compound	space group	functional	result
V$_6$CN$_2$	P312, no. 149	PET-OMAD-S (machine-learned potential)	isotropic shear modulus μ (Hill approximation) 130.7 GPa; modulus of elasticity (Hill average) 335.2 GPa; elastic constant C$_{11}$ 417.1 GPa; elastic constant C$_{12}$ 164.3 GPa; elastic constant C$_{13}$ 185.0 GPa; elastic constant C$_{33}$ 404.1 GPa
SrZnSn	P6$_3$/mmc, no. 194	PET-OMAD-S (machine-learned potential)	isotropic shear modulus μ (Hill approximation) 30.74 GPa; modulus of elasticity (Hill average) 73.72 GPa; elastic constant C$_{11}$ 111.1 GPa; elastic constant C$_{12}$ 21.37 GPa; elastic constant C$_{13}$ 24.98 GPa; elastic constant C$_{33}$ 40.98 GPa
Zr$_2$SnS$_3$Se$_3$	P3m1, no. 156	rVV10	isotropic shear modulus μ (Hill approximation) 21.92 GPa; modulus of elasticity (Hill average) 54.80 GPa; elastic constant C$_{11}$ 111.4 GPa; elastic constant C$_{12}$ 28.18 GPa; elastic constant C$_{13}$ 13.37 GPa
Cs$_6$OS$_2$	P$\bar{3}$m1, no. 164	PBEsol	isotropic shear modulus μ (Hill approximation) 6.82 GPa; modulus of elasticity (Hill average) 18.24 GPa; elastic constant C$_{11}$ 31.58 GPa; elastic constant C$_{12}$ 10.88 GPa; elastic constant C$_{13}$ 13.94 GPa; elastic constant C$_{33}$ 27.96 GPa